We ran r2SCAN on a rhombohedral CoZn3Ga(11-20) slab [R-3m, #166] (treated as non-magnetic) (remark: may be polar) and found that its surface energy σ is 1.35 J m-2.
We ran r2SCAN+rVV10 on an orthorhombic BaHgSe2(112) slab [Cmc21, #36] and found that its surface energy σ is 0.50 J m-2.
We ran r2SCAN on a rhombohedral Sc2CuAl3(21-31) slab [R-3m, #166] and found that its surface energy σ is 1.64 J m-2.
When a cubic Sc3Al5O12(110) slab [Ia-3d, #230] is calculated with r2SCAN, the surface energy σ is 2.19 J m-2.